otherwise H-saturated Si(110) surface, band of the Si-H stretch of SiH bonded to three Si (2 modes per cell) at the reacting site after the step Si2H6(g) → SiH3* + SiH3* (at two bonded surface atoms (bare Ge and bare Ge)), 1.3 nm² surface cell
functional: PBEsol
remark: the product may have lower forms
mean harmonic wavenumber weighted by IR intensity: 2088 cm-1

amorphous oxide with a metal composition of In:Ga:Zn = 2:1:1, In atom (bonded to 6 O; to 5 O without the defect; 2.56 Å from the defect) at an O vacancy holding two H (charge +2; as one H on metal and a hydroxyl; the missing O was bonded to 1 In, 1 Ga and 1 Zn; nearest metals Ga at 1.8 Å, Zn at 2.1 Å, In at 2.1 Å, Ga at 3.0 Å and Zn at 3.6 Å)
functional: r2SCAN
remark: not checked against measurements; a learned potential made the glass; includes a lasting rearrangement of the glass; without the cell's charged background, about 0.2 eV higher per unit of positive charge; with the core hole its sign may differ
initial-state ΔBE(In 1s) vs. the In mean in the defect-free film: -0.03 eV
In 1s BE shift (initial state only, same atom, defective minus pristine): -0.20 eV